Simulation summary

Substitutional Se on the N site at the (11-20) prismatic stacking fault in hexagonal AlN (P6_3mc, No. 186) (fault vector 1/2[1-101], defect charge q = +1) was studied in PBEsol on r2SCAN geometries (remark: not checked against measurements), where its ΔE_seg (site adjacent to the fault plane, nearest position, negative = segregation favored) equals -0.648 eV. Within RPBE ΔSCF on r2SCAN+rVV10 geometries, an Al atom (bonded to 3 C, and to 3 Cu of the surface) of intact adsorbed AlMe3 on bare Cu(111) (coverage 1.14 per nm²) (remark: its lab check passed, but had no case like this; its calibration, in a metal, may not carry over) is found to have an Al 2p3/2 binding energy (referenced to the Fermi level, calibrated to one measured line) of 72.34 eV. Within r2SCAN on r2SCAN+rVV10 geometries, a free-standing (0001) film of 8 cation layers cut from α (corundum, R-3c) Al2O3 (indexed on a 4.8 × 4.8 × 13.0 Å cell, with 2 H2O taken up on each face per 20 Å² cell) (remark: the same calculation in r2SCAN+rVV10 missed its lab check) is found to have a surface energy per unit area (mean of both faces, relative to the crystal and free H2O at 0 K) of -0.27 J/m² and an integral adsorption energy per H2O, starting from the uncovered film (negative for exothermic uptake) of -1.335 eV. Within PBE0-D3(BJ)//ωB97X-D3(BJ), the gas-phase dissociative ionization e⁻ + BiBr2 → BiBr⁺ + Br + 2 e⁻ (remark: not checked against measurements) is found to have an Eth (thermochemical, 0 K) of 10.38 eV. An N atom (in C6H14N; bonded to 2 C, and to 2 Mo of the surface) of the adsorbed product of the step SiH3(NiPr2) → SiH3* + NiPr2* on bare Mo(110) (coverage 0.89 per nm²) was studied in r2SCAN ΔSCF on r2SCAN+rVV10 geometries (remark: not checked against measurements; the product may have lower forms), where its shift in N 1s binding energy from that of N bonded to 2 C and Si in SiH3(NiPr2) vapor, after adding the surface's pre-adsorption work function equals -0.86 eV, its initial-state part of the N 1s shift (relative to N bonded to 2 C and Si in gaseous SiH3(NiPr2), after adding the adsorbate-free surface's work function) equals 1.96 eV and its final-state (screening) part of the N 1s shift (relative to N bonded to 2 C and Si in gaseous SiH3(NiPr2), after adding the adsorbate-free surface's work function) equals -2.82 eV. Within r2SCAN-D4//ωB97X-D3(BJ), gaseous RhH(OAc)2 (name: bis(acetato)hydridorhodium) (remark: not checked against measurements) is found to have a vertical ionisation energy (VIE) of 8.66 eV, an adiabatic ionisation potential (AIP) of 8.44 eV, a vertical electron affinity (VEA) of 0.17 eV, an adiabatic electron affinity of 1.41 eV and a vertical detachment energy of the anion of 3.12 eV. Within optB88-vdW//r2SCAN+rVV10, the reaction Mo(PhEt)2 → Mo(PhEt)* + PhEt (Mo(PhEt)2 = bis(ethylbenzene)molybdenum) at a full inhibitor layer of butanal (bound by butanal → C4H8O*; 0.9 per nm²) on amorphous Si3N4 with 4.3 NH2 and 4.3 NH per nm² (1.16 nm² cell) (remark: not checked against measurements; from a constrained structure, not a true saddle; its edge-sharing tetrahedra may be unusually reactive; one patch of a glass that a learned potential made; the slab has a lower form) is found to have an ETS relative to the separated reactants of 0.03 eV and a transition-state energy difference between the inhibited and uninhibited surfaces (inhibited − uninhibited, each at its best site) of -0.47 eV. hexagonal Li2CuAs (P6_3/mmc, No. 194) (r2SCAN-relaxed structure) was studied in DFT-r2SCAN, where its (ρ₀λ)_a, constant mean free path equals 47.3 ×10⁻¹⁶ Ω m², its (ρ₀λ)_c, constant mean free path equals 164 ×10⁻¹⁶ Ω m² and its ρλ (constant λ, from direction-averaged σ) equals 62.0 ×10⁻¹⁶ Ω m². Within harmonic transition-state theory on optB88-vdW//rev-vdW-DF2, the reaction Ti(CH3CH(CH3)O)3(NH2)* → Ti(CH3CH(CH3)O)2(NH2)* + CH3CH(CH3)O* on N/Ti-terminated TiN(100) (remark: the same calculation in rev-vdW-DF2 missed its lab check on barriers) is found to have a log10 of the forward rate constant in s⁻¹ at 200 °C of -4.4, a log10 of the forward rate constant in s⁻¹ at 300 °C of -1.3, a log10 of the forward rate constant in s⁻¹ at 400 °C of 0.9 and a log10 of the site-normalized backward rate constant in s⁻¹ at unit coverages, 300 °C of 9.2. An H atom (neighbours Zn at 1.75 Å (which has 5 O), Ga at 2.13 Å (4 O); nearest O at 2.22 and 2.32 Å) with the most spin in its sphere at interstitial H (charge 0; as H on metal; nearest metals Zn at 1.7 Å, Ga at 2.1 Å, Ga at 2.6 Å, Ga at 2.7 Å and Ga at 3.1 Å) in amorphous 1:4:1 indium-gallium-zinc oxide was studied in DFT-r2SCAN (remark: a learned potential made the glass; this form is never the stable one in HSE06), where its site-projected s spin magnetisation (PAW sphere) equals 0.260 electrons. Vacancy-mediated tungsten self-diffusion in hexagonal WC (P-6m2, No. 187) (self-diffusion) was studied in PBEsol on r2SCAN geometries (remark: not checked against measurements; activation energies built on it missed their lab check), where its migration barrier in all three dimensions equals 4.06 eV. Within RPBE//r2SCAN+rVV10, the etch step (*Si)2(*SiCl)SnCl + HCl(g) → (*Si)(*SiCl)SnCl2 + *SiH (HCl breaking the Sn-Si back bond; Sn in place of the reacting Si atom) on Si(100)-(2×1):Cl with one Cl per dimer atom (1.18 nm² surface cell) (remark: not checked against measurements) is found to have a pre-reaction adsorption energy (negative = favorable) of 0.03 eV and an energy of the product state with respect to the non-interacting reactants of 0.94 eV. An In atom (bonded to 6 O at 2.04 to 2.36 Å) in amorphous InGaO_x (In/Ga = 3/1) (defect-free, melt-quenched sample 1) was studied in LAK on r2SCAN geometries (remark: such values missed their lab check, which had only other elements; a learned potential made the glass), where its nuclear quadrupole interaction constant C_Q(¹¹⁵In) equals -317 MHz. Ru(EtCp)2 adsorbed on Ru(0001) was studied in optB88-vdW//rev-vdW-DF2 (remark: the same calculation in rev-vdW-DF2 missed its lab check), where its ΔE_ads (negative for stable adsorption) equals -1.45 eV and its E_f [reference phases: Ru(s), CH4(g), H2(g)] equals 12.66 eV. Within optB88-vdW//rev-vdW-DF2, the reaction Ir(acac)(CO)2(g) + 1/2 chd(g) → Ir(s) + Hacac(g) + 1/2 C6H6(g) + 2 CO(g) (Hacac: acetylacetone (enol), acac: acetylacetonate, chd: 1,3-cyclohexadiene) (remark: this method missed its lab check, putting depositions too far uphill) is found to have a reaction energy from total electronic energies of 1.06 eV, a ΔG at 200 °C with each gas at 1 bar of -0.49 eV, a ΔG at 300 °C with each gas at 1 bar of -0.78 eV and a ΔG at 400 °C with each gas at 1 bar of -1.07 eV. Vacancy-mediated migration of tungsten in hexagonal ZrB2 (P6/mmm, No. 191) (replacing zirconium, with a zirconium-site vacancy as its partner) was studied in optB86b-vdW on r2SCAN geometries (remark: not checked against measurements; may not be converged with the cell's size), where its vacancy–solute binding energy, positive for attraction equals 0.67 eV. Within transition-state theory on HSE06-D3(BJ)//r2SCAN+rVV10, the etch step (*CH2)2(*O)SiF + H2O(g) → (*CH2)(*O)SiF(OH) + *CH3 (H2O breaking the Si-C back bond; CH2 in place of two of the site's O neighbours) on hydroxylated α-cristobalite SiO2(101) with 4.9 single silanols per nm² (1.63 nm² surface cell) (remark: r2SCAN+rVV10 missed its lab check on barriers) is found to have a log10 of the rate of passing over the activation barrier in s⁻¹ per available site, gas reactant at 1 Torr, 25 °C of -27.0, a log10 of the rate of passing over the activation barrier in s⁻¹ per available site, gas reactant at 1 Torr, 250 °C of -14.7, a log10 of the rate of passing over the activation barrier in s⁻¹ per available site, gas reactant at 1 Torr, 600 °C of -8.1, a log10 of the rate coefficient in s⁻¹ for crossing the activation barrier from the adsorbed state, 25 °C of -25.4, a log10 of the rate coefficient in s⁻¹ for crossing the activation barrier from the adsorbed state, 250 °C of -9.3 and a log10 of the rate coefficient in s⁻¹ for crossing the activation barrier from the adsorbed state, 600 °C of -0.8. Within r2SCAN on r2SCAN+rVV10 geometries, the reaction Si-F + H2 → Si-H + HF of one molecule with one Si-F bond in fluorosilicate glass (SiOF) with 7% F (modelled as Si36F8O68) (mean over 3 typical bonds) (remark: the same calculation in r2SCAN+rVV10 missed its lab check on reaction energies; the glass is a bond-switching model) is found to have a ΔEr (free gas + empty glass → reacted glass + free gaseous byproduct, < 0 if favorable) of 1.45 eV. Within optB88-vdW//rev-vdW-DF2, Al(N(CH3)2)I2 adsorbed on Al-terminated θ-CuAl2(001) (remark: the same calculation in rev-vdW-DF2 missed its lab check) is found to have a ΔE_ads (negative for stable adsorption) of -2.51 eV and a reaction energy of formation from solid aluminum and the gases CH4, NH3, HI and H2 of -3.10 eV. the surface reaction SiHF3* → SiF3* + H* on the Si-terminated PtSi(011) surface (axes b < a < c) was studied in harmonic transition-state theory on r2SCAN+rVV10//rev-vdW-DF2 (remark: the same calculation in rev-vdW-DF2 missed its lab check on barriers), where its log10 of the forward rate constant in s⁻¹ at 200 °C equals 8.7, its log10 of the forward rate constant in s⁻¹ at 300 °C equals 9.2, its log10 of the forward rate constant in s⁻¹ at 400 °C equals 9.6, its log10 of the site-normalized backward rate constant in s⁻¹ at unit coverages, 300 °C equals -2.7 and its log10 of the reaction probability per incident gas molecule at 300 °C equals -3.9. Within DFT-r2SCAN, an O atom (bonded to 2 In and 2 Zn; 3.48 Å from the defect) at an O vacancy (charge +2; the missing O was bonded to 2 In, 1 Ga and 1 Zn; nearest metals In at 2.3 Å, In at 2.3 Å, Zn at 2.5 Å, Ga at 2.9 Å and Ga at 3.2 Å) in amorphous form of InGaZnO4 (remark: not checked against measurements; a learned potential made the glass; without the cell's charged background, about 0.2 eV higher per unit of positive charge; with the core hole its sign may differ) is found to have a ΔEB(O 1s, initial state) with respect to the pristine-film O average of -0.36 eV and a defect-induced initial-state shift in the O 1s binding energy of the same atom of 0.07 eV. Within r2SCAN+rVV10, Al/1H-MoSe2 monolayer with one upper-face Se monovacancy (one Al atom, no substrate) (remark: this method missed its lab check) is found to have a binding energy at the global-minimum site with respect to the free atom, positive if bound of 3.17 eV, an energy at the top of the pass-through barrier, relative to the atom far from the sheet of -0.28 eV, an adsorption energy at the most stable site relative to bulk Al, negative if more stable than the bulk of 0.56 eV, an E_f of the penetration transition state (μ_Al = bulk Al) of 3.46 eV, an energy of the most strongly bound site measured from the adatom state on the pristine sheet of -1.81 eV and an ETS for penetration vs. adatom on the pristine sheet of 1.09 eV. Ge on C's site in 3C-SiC (F-43m) was studied in DFT-HSE06, where its distance between Ge and its nearest neighbor Si in the +2 charge state equals 2.20 angstrom, its Ge displacement from the ideal lattice site, charge state +2 equals 0.04 angstrom, its distance between Ge and its nearest neighbor Si in the +1 charge state equals 2.18 angstrom and its Ge displacement from the ideal lattice site, charge state +1 equals 0.05 angstrom. Within a collision-limit estimate on r2SCAN-D4//PBE0-D3(BJ), the gas-phase reaction WI3 → WI2 + I (remark: not checked against measurements) is found to have a log10 k∞ (s⁻¹), upper bound, 200 °C of -15.6, a log10 k∞ (s⁻¹), upper bound, 300 °C of -9.9 and a log10 k∞ (s⁻¹), upper bound, 400 °C of -5.9.